Computed values

According to LAK + Boltzmann transport with a constant mean free path, BaHg (space group Pm-3m, No. 221) (r2SCAN structure) (remark: the same calculation in r2SCAN missed its lab check; the mean Hall coefficient's sign depends on the scattering that is assumed) has an ordinary weak-field Hall coefficient at 295 K (negative if electron-like) of 1.64 ×10⁻¹⁰ m³/C.